crystal, system, functional, remark, "EB(Ir 4f7/2) (EF = 0, calibrated to one experimental line) [eV]", binding energy offset of the iridium 4f7/2 photoemission peak from the substrate's own peak [eV]
"O-covered Ir(111) (0.25 ML, fcc sites, 2×2)", "surface Ir atom (bonded to 9 Ir, and to Si of the adsorbate; 1.2 Å below the adsorbate-free surface's top heavy atom) beside reacted SiHCl3 (split into Cl2Si (on Ir and O), H (on O) and Cl (on Ir)), coverage 0.98 × 10¹⁴ cm⁻²", RPBE ΔSCF on r²SCAN+rVV10 geometries, "its lab check passed, but had no case like this; other products may be lower", 60.60, -0.21